| Compound | Space group | System | Functional | Remark | Pairwise interaction energy ΔE<sub>int</sub> (positive = repulsive) [eV] |
|---|---|---|---|---|---|
| BiHg<sub>7</sub>O<sub>8</sub> | P1 | middle pair | rVV10 | - | -0.327 |
| In₆ReSe₇ | P1, No. 1 | large pair separation | rVV10 | doubtful: the cell, or its vacuum, may be too small for this result | -0.185 |
| AsO<sub>7</sub>Sr<sub>3</sub>V<sub>2</sub> | Cm | far pair | GGA-PBEsol | doubtful: the reference from which the result counts may be unsound | -0.292 |
| La3Ni3Au3Sn5Sb | P1 | close pair | HSE | doubtful: it includes the strain energy of another functional's geometry | 0.039 |
| Cu<sub>7</sub>FeIn<sub>2</sub>Mg<sub>2</sub> | P2<sub>1</sub> | middle pair | HSE | doubtful: it includes the strain energy of another functional's geometry | -0.045 |
| ordered In<sub>3</sub>Ga<sub>6</sub>As<sub>1.5</sub>Sb<sub>6.5</sub>Bi | P3 | far pair | DFT-LDA | doubtful: it includes the strain energy of another functional's geometry | -0.036 |
| Ti15Te10Br2 | P-1 | far pair | HSE | doubtful: it includes the strain energy of another functional's geometry | -0.051 |
| Ga<sub>2</sub>La<sub>3</sub>Rh<sub>18</sub>Si<sub>10</sub> | C2 | far pair | HSE | doubtful: it includes the strain energy of another functional's geometry | 0.061 |
| C<sub>3</sub>Ge<sub>11</sub>InSn<sub>3</sub> | P1 | far pair | r²SCAN | doubtful: the cells may differ in a second way, such as a distortion that only some of them made, so their differences needn't come from the stated change | -1.127 |
| Ag<sub>15</sub>Au<sub>6</sub>Ni<sub>2</sub>Zn<sub>10</sub> | C2/m | middle pair | PET-OMAD-S (machine-learned potential) | - | -0.032 |
| ScTi7In2C4P2 | Cm | close pair | r2SCAN+SOC | doubtful: it includes the strain energy of another functional's geometry | 0.214 |
| ordered Mg<sub>4.5</sub>Cd<sub>0.5</sub>Au<sub>3</sub> | P-6 | close pair | HSE12s | doubtful: it includes the strain energy of another functional's geometry | 0.074 |